Simulation summary

r2SCAN+rVV10//rev-vdW-DF2 run on CoCl adsorbed on Si-terminated CoSi2(111) precovered with 5.4 CH3 per nm², 1.12 nm² cell (remark: the same calculation in rev-vdW-DF2 missed its lab check on clean surfaces; the surface itself rearranges) finished: E_f [reference phases: Co(s), HCl(g), H2(g)] = -1.14 eV, adsorption energy difference from the bare surface (positive if weaker) = -0.09 eV
r2SCAN run on an O vacancy near the interface of HfO2/SiO2 on Si(001), 0.1 Å into the amorphous HfO2 from interface 3, the second interface of SiO2 with HfO2, at a site bonded to 2 Hf + 1 Si, Fermi level at the VBM of Si, against O2 molecules (remark: one site in one model; not checked against measurements) finished: E_f (q = +1) = 6.83 eV, E_f (q = 0) = 5.68 eV
r2SCAN run on Al vacancy in the interfacial region of pseudomorphic Al0.25Ga0.75N on GaN(0001), 1.0 Å into the Al0.25Ga0.75N from interface 2, the N face, (000-1), of GaN against Al0.25Ga0.75N, at a site bonded to 4 N, Fermi level at the VBM of GaN, against fcc Al (remark: one site in one model; a broken-symmetry spin state; not checked against measurements) finished: E_f (q = +1) = 9.36 eV
HSE06 run on near-interfacial F_i defect in an a-HfO2/a-InGaZn4O7 stack, 0.4 Å into amorphous InGaZn4O7 from interface 2, bonded to 2 Hf at charge +1 and to 1 Hf at charge -1, E_F at the VBM of amorphous InGaZn4O7, F2 molecule reference (remark: one site in one model; includes a wider rearrangement of the stack; the defect moves or rebonds away from this site; not checked against measurements) finished: E_f (q = +1) = -3.10 eV
RPBE on r2SCAN geometries run on ZrC (Fm-3m), neutral zirconium vacancy (VZr), chemical potentials bounded by the elemental phases or spontaneous vacancy formation, competing compounds not considered (remark: not checked against measurements; a lower resting form isn't counted; the vacancy reconstructs) finished: defect formation energy (Zr-rich) = 6.53 eV, defect formation energy (C-rich) = 5.66 eV
rev-vdW-DF2 run on adsorbed CF2C(O)CHC(CF3)O on θ-CuAl2(101) with mixed Al/Cu termination (remark: this method missed its lab check) finished: reaction energy of formation from gaseous H2O, CH4, HF and H2 = 7.86 eV
rev-vdW-DF2 run on NH2(ads) on Cl-precovered Rh(211) with an Cl areal density of 5.6 × 10^14 cm⁻², 1.07 nm² surface supercell (remark: this method missed its lab check on clean surfaces) finished: formation energy relative to NH3(g) and H2(g) = -0.41 eV, adsorption energy difference from the bare surface (positive if weaker) = 0.58 eV
rev-vdW-DF2 run on cyclo-CCCH2CH2CCCH2CH2 adsorbed on Ir(100) (remark: this method missed its lab check) finished: formation energy relative to CH4(g) and H2(g) = 5.87 eV